Formula & Space group & System & Functional & Remark & Result \\
\hline
an O vacancy near the interface of ZrO2/SiO2 on Si(001) & - & 0.1 Å into the amorphous ZrO2 from interface 3, the second interface of SiO2 with ZrO2, at a site bonded to 1 Si + 2 Zr, Fermi level at the VBM of Si, against O2 molecules & r2SCAN & one site in one model; not checked against measurements & formation energy of the defect with charge q = +1 6.50 eV; formation energy of the defect with charge q = 0 5.56 eV \\
c-boron nitride & - & C(B)–C(B) complex, charge -1, spin 1/2, about C1 symmetry, nucleus: N with 3 B at 1.47 to 1.49 Å, 1.95 Å from the atom with the most spin & r2SCAN on HSE06 geometries & this charge is never the stable one; in a test radical the isotropic part was over 25% off the all-electron value & isotropic hyperfine parameter A_iso of ¹⁴N 83.5 MHz; ¹⁴N dipolar HFCC A_dip (A∥ = A_iso + 2A_dip) 15.2 MHz \\
elementary step H2O* → OH* + H* on N(CH3)2-covered Mo(110) with 4.5 preadsorbed N(CH3)2 per nm² & - & in-plane cell area 1.12 nm² & rev-vdW-DF2 & this method missed its lab check on clean surfaces' barriers; the layer rearranges into a higher form than its reference, and a lower one may exist; any barrier to entering the layer is left out & transition-state level on the energy profile, with the gas-phase reactant as zero 0.13 eV \\
the aqueous cleavage of the Si-O bond of Si(OH)2F-OSiH3 (a cluster model of SiO2) by HF & - & 1 further explicit water, etchant at 1 mol/L, associative path & ωB97M-V/C-PCM//B3LYP-D4 & this method missed its lab check; in ωB97M-V/SMD it lies below a neighboring minimum, so is no barrier from that side & free energy of the third transition state (Si-O bond breaking) with respect to the isolated reactants at 25 °C 33.5 kJ/mol \\
a-InGaZnO4 (low density, 4.75 g/cc) & - & Ga atom (neighbours O at 1.84, 1.87 and 1.88 Å; H at 1.61 Å; nearest metal Zn at 3.18 Å; 1.61 Å from the defect) at an O vacancy holding two H (charge 0; as two H on metals; the missing O was bonded to 2 In, 1 Ga and 1 Zn; nearest metals In at 2.0 Å, Ga at 2.3 Å, Zn at 2.6 Å, In at 2.6 Å and Zn at 3.5 Å) & LAK ΔSCF on r2SCAN geometries & not checked against measurements; a learned potential made the glass; includes a lasting rearrangement of the glass & E_B(Ga 2p) − ⟨E_B(Ga 2p, defect-free film)⟩ 0.20 eV \\
reaction cyclo[C(CH3)(Si)CHCHCHCH]* → (MeCp)* + Si* on Sc/Si-terminated ScSi(010) (axes c < a < b) & - & - & RPBE//rev-vdW-DF2 & not checked against measurements & energy of reaction with all species adsorbed separately -1.67 eV \\
aqueous Si-Ge scission with HF2⁻ as the etching species (Si(GeH3)(OH)2-GeH3 cluster for SiGe) & - & with 1 more explicit water and 1 M etchant, adduct-forming associative path & r2SCAN-D4/SMD//B3LYP-D4 & this method missed its lab check; with so few waters the barrier may be far off; ωB97M-V's barriers for Ge and SiGe are far above those from measured etch rates & activation free energy at 25 °C (largest rise from the reactants or any earlier minimum) 44.2 kJ/mol; lg(k/s⁻¹) per bond from Eyring theory at 25 °C and c(etchant) = 1 mol/L 5.1 \\
Ge4 S1 Se3 & P-1, #2 & W(i) center, chemically ordered alloy & r2SCAN+rVV10 & the spin is unsure; a lower state may be missing & N_unpaired (q = -4) 0.0; μ_W in the PAW sphere at defect charge state q = +4 1.39 Bohr magnetons; μ_W in the PAW sphere at defect charge state q = +3 1.81 Bohr magnetons; μ_W in the PAW sphere at defect charge state q = +2 1.34 Bohr magnetons; μ_W in the PAW sphere at defect charge state q = +1 0.67 Bohr magnetons; μ_W in the PAW sphere at defect charge state q = -3 0.73 Bohr magnetons \\
amorphous oxide of In and Ga in the atomic ratio 2:1 & - & O atom (bonded to 3 In and 1 Ga; 2.78 Å from the defect) at an O vacancy holding two H (charge 0; as two H on metals; the missing O was bonded to 1 In and 2 Ga; nearest metals Ga at 1.9 Å, Ga at 2.0 Å, In at 2.5 Å, In at 3.1 Å and In at 3.3 Å) & LAK on r2SCAN geometries & such values missed their lab check; a learned potential made the glass & ¹⁷O QCC (C_Q) 2.54 MHz \\
MoCl2I2 + HI → MoClI3 + HCl (gas-phase protonolysis) & - & - & ωB97M-V//ωB97X-D3(BJ) & this method missed its lab check on activation energies; part of the path wasn't followed, so the barrier may be higher & activation enthalpy ΔH‡ at 298 K for the triplet pathway from isolated reactants 44.1 kJ/mol \\
orthorhombic antipolar Hf0.5Zr0.5O2 (space group No. 61, Pbca) containing cerium on 6.25% of its cation sites & - & Hf15Zr15Ce2O64 SQS supercell, one configuration, matched to the polar phase's (001) plane at +3% biaxial strain, own lowest-energy orientation & r2SCAN+rVV10 & - & effective coordination number of O 3.4; d_mean(O), bond length 2.168 angstrom \\
monoclinic hafnium oxide & P2_1/c, #14 & v(Hf)–v(O) complex, O site, CN = 3 (Hf), d_avg = 2.08 Å, M = 1 μB (q = +1), 0 μB (q = 0) & HSE06 & such values missed their lab check & 0 K emission peak width (FWHM) for capture of a CBM electron by the +1 charge state 0.49 eV \\
rutile tin dioxide & - & Al(Sn)–Al(Sn) complex, charge 0, spin 1, about C1 symmetry, nucleus: Sn with 6 O at 2.05 to 2.21 Å, 2.21 Å from the atom with the most spin & r2SCAN on HSE06 geometries & - & net spin within the atom's Voronoi cell -0.008 electrons \\
OH-terminated α-cristobalite SiO2(101) with 4.9 single Si-OH groups per nm² & - & band of the antisymmetric Ru-C stretch of CH bonded to two C and Ru (mixed with the skeletal bend at CH bonded to two C and Ru; one mode per cell) at the reacting site before the step O-Ru(C5H5)* + H2O + H2O → O-Ru(OH)* + CpH + H2O (earlier: RuCp2 binds at O-H and loses Cp as CpH), in-plane cell area of 1.6 nm² & r2SCAN+rVV10 & - & d_avg of the bonds involved in the stretching mode 2.087 angstrom; Cartesian IFC between the bonded atoms in the bond direction 9.7 eV/Å²; proportion of the band due to the named motion 70 % \\
the aqueous cleavage of the Si-C bond of SiF3-CH2Si(OH)3 (a cluster model of SiC or SiCO) by HF2⁻ & - & 3 further explicit waters, etchant at 1 mol/L, associative path & ωB97M-V/C-PCM//B3LYP-D4 & this method missed its lab check; the change with temperature is unreliable & lg(k/s⁻¹) per bond from Eyring theory at 80 °C and c(etchant) = 1 mol/L -3.8 \\
Al(C2H5)Br(ads) → Al(C2H5)(ads) + Br(ads) on Al-terminated D023-ZrAl3(110) & - & - & harmonic transition-state theory on r2SCAN+rVV10//rev-vdW-DF2 & the same calculation in rev-vdW-DF2 missed its lab check on barriers & log10 k_fwd (s⁻¹) at 200 °C 11.5; log10 k_fwd (s⁻¹) at 300 °C 11.6; log10 k_fwd (s⁻¹) at 400 °C 11.8; log10 of the backward rate constant in site⁻¹ s⁻¹ at 300 °C and unit coverages 10.3 \\